First-principles data

According to r2SCAN, a Ga atom (with a share of the trapped electrons; neighbours O at 1.89, 1.91 and 1.94 Å; nearest metal Zn at 2.55 Å; 1.39 Å from the defect) at an O vacancy (charge 0; the missing O was bonded to 2 In, 1 Ga and 1 Zn; nearest metals Ga at 1.4 Å, Zn at 1.6 Å, In at 2.5 Å, In at 2.9 Å and Ga at 3.1 Å) in low-density amorphous InGaZnO4 (5.53 g/cm³) (remark: a learned potential made the glass) has a gain ΔN_s in sphere-integrated s-state occupation, referenced to the same atom in the defect-free system of 0.10.